When free carriers (electrons) in Na₂TiOS₂ (P2₁/c) is calculated with HSE06 + spin-orbit coupling (remark: The electrons are so heavy that they may hop rather than move in bands, which the calculation assumes), the 300 K Seebeck coefficient when doped to 1e+18 carriers per cubic centimeter is -737 μV K⁻¹, the 300 K Seebeck coefficient when doped to 1e+19 carriers per cubic centimeter is -538 μV K⁻¹, the 300 K Seebeck coefficient when doped to 1e+20 carriers per cubic centimeter is -341 μV K⁻¹ and the 300 K Seebeck coefficient when doped to 1e+21 carriers per cubic centimeter is -154 μV K⁻¹.

When Bi2S3 (R-3m) is calculated with r²SCAN + spin-orbit coupling (remark: The undoped crystal's own electrons and holes change the coefficient by 10 μV/K or more up to 10¹⁹ per cm³ at 600 K and up to 10²⁰ at 900 K, and the second set's often at heavier doping and lower temperature too. Those values, of which some even have their sign reversed, hang on the gap, and on giving electrons and holes the same relaxation time. r2SCAN usually makes a gap too narrow. HSE06 gives these bands a gap of 0.61 eV), the intrinsic thermopower at 300 K is -323 μV K⁻¹, the intrinsic thermopower at 600 K is -147 μV K⁻¹ and the intrinsic thermopower at 900 K is -89 μV K⁻¹.